Calculated properties

Within DFT (r2SCAN), Ga$_2$GeRh (space group Cmcm) is found to have a shear modulus of 37.4 GPa, a Young's modulus of 101 GPa, a Poisson ratio of 0.35, a density of 8.14 g/cm³, a hydrostatic bulk modulus of 106 GPa and a universal anisotropy index of 2.4.
Na3LaBi2S6 (space group C2/m) was studied in DFT (r2SCAN), where its shear modulus equals 26.2 GPa, its Young's modulus equals 65.4 GPa, its Poisson ratio equals 0.25, its density equals 4.63 g/cm³, its hydrostatic bulk modulus equals 42.1 GPa and its universal anisotropy index equals 0.35.
AgCuPd$_6$ (space group P4/mmm) was studied in DFT (r2SCAN), where its shear modulus equals 49.4 GPa, its Young's modulus equals 135 GPa, its Poisson ratio equals 0.37, its density equals 11.4 g/cm³, its hydrostatic bulk modulus equals 167 GPa and its universal anisotropy index equals 1.3.
AlIr$_2$Sc (space group Fm$\bar{3}$m) was studied in DFT (r2SCAN), where its shear modulus equals 120 GPa, its Young's modulus equals 303 GPa, its Poisson ratio equals 0.26, its density equals 12.7 g/cm³, its hydrostatic bulk modulus equals 213 GPa and its universal anisotropy index equals 0.01.
BZr$_2$ (space group C2/m) was studied in DFT (r2SCAN), where its shear modulus equals 75.2 GPa, its Young's modulus equals 188 GPa, its Poisson ratio equals 0.25, its density equals 6.31 g/cm³, its hydrostatic bulk modulus equals 126 GPa and its universal anisotropy index equals 0.30.
C$_{12}$H$_9$I$_2$N$_3$Pb (space group Cc) was studied in r2SCAN+rVV10, where its shear modulus equals 3.8 GPa, its Young's modulus equals 10.3 GPa, its Poisson ratio equals 0.36, its density equals 3.09 g/cm³, its hydrostatic bulk modulus equals 11.9 GPa and its universal anisotropy index equals 11.
AgMg$_4$Sc$_5$ (space group P4/mmm) was studied in DFT (r2SCAN), where its shear modulus equals 31.7 GPa, its Young's modulus equals 80.1 GPa, its Poisson ratio equals 0.26, its density equals 3.17 g/cm³, its hydrostatic bulk modulus equals 56.3 GPa and its universal anisotropy index equals 2.8.
Within DFT (r2SCAN), B$_9$Ba$_3$InO$_{18}$ (space group P6$_3$/m) is found to have a shear modulus of 33.4 GPa, a Young's modulus of 85.2 GPa, a Poisson ratio of 0.27, a density of 4.12 g/cm³, a hydrostatic bulk modulus of 54.0 GPa and a universal anisotropy index of 2.1.
AgNiO$_{12}$P$_4$ (space group C2/c) was studied in r2SCAN+U, where its shear modulus equals 31.9 GPa, its Young's modulus equals 80.6 GPa, its Poisson ratio equals 0.26, its density equals 3.58 g/cm³, its hydrostatic bulk modulus equals 52.7 GPa and its universal anisotropy index equals 0.97.
Al$_6$Cu$_6$Y (space group Immm) was studied in DFT (r2SCAN), where its shear modulus equals 85.4 GPa, its Young's modulus equals 208 GPa, its Poisson ratio equals 0.22, its density equals 5.66 g/cm³, its hydrostatic bulk modulus equals 124 GPa and its universal anisotropy index equals 0.14.
Within DFT (r2SCAN), Co3GeN (space group Cmcm) is found to have a shear modulus of 80.9 GPa, a Young's modulus of 213 GPa, a Poisson ratio of 0.32, a density of 8.51 g/cm³, a hydrostatic bulk modulus of 195 GPa and a universal anisotropy index of 0.40.
Ca$_2$GeN$_4$Si (space group I$\bar{4}$) was studied in DFT (r2SCAN), where its shear modulus equals 71.0 GPa, its Young's modulus equals 182 GPa, its Poisson ratio equals 0.28, its density equals 3.92 g/cm³, its hydrostatic bulk modulus equals 124 GPa and its universal anisotropy index equals 2.3.